DFT results

Q: What does HSE06 give for scheelite LiYF4 (temperature: 100)?
A: The lattice thermal conductivity along the c axis at 100 K (BTE, HSE06) is 32.22 W/mK.

Task: estimate the HSE06 result for CuBO3 (Pnma) (temperature: 100).
Answer: lattice thermal conductivity along the c axis at 100 K (BTE, HSE06) 15.12 W/mK